We ran r²SCAN-D4//ωB97X-D3(BJ) on the gas-phase dissociative electron attachment e⁻ + AlMeF2 → AlF2 + CH3⁻ (remark: not checked against measurements) and found that its thermodynamic threshold energy at 0 K is 3.48 eV.